First-principles data

1. Na11BiSn4O16 (P2): DFT-HSE06 theoretical band gap 1.69 eV
2. BaCaGe (Pnma, No. 62): DFT-HSE06 theoretical band gap 0.66 eV
3. Ba2Bi3Cs3Sr (Amm2, No. 38): HSE06 with spin-orbit coupling theoretical band gap 0.36 eV
4. S5Sb2Si (P-1, No. 2): r²SCAN+rVV10 theoretical band gap 2.16 eV
5. Ga2Sn2Ti (Fmmm, No. 69): DFT-r2SCAN theoretical band gap 0.00 eV
6. AlBFe (Pmma, No. 51): DFT-r2SCAN theoretical band gap 0.00 eV
7. Li4NbO5 (P-1, No. 2): DFT-HSE06 theoretical band gap 2.21 eV
8. Cu5Ga3In2S10 (I-4, No. 82): DFT-HSE06 theoretical band gap 1.75 eV
9. BeF4Li2 (Pnma, No. 62): r²SCAN+rVV10 theoretical band gap 9.53 eV
10. Ag4Bi2Mg (P-1, No. 2): r²SCAN+rVV10 theoretical band gap 0.00 eV
11. gamma-BBe2FO3: DFT-r2SCAN theoretical band gap 6.94 eV
12. BaNi2O6Si (P21/m, No. 11): r²SCAN+U theoretical band gap 0.58 eV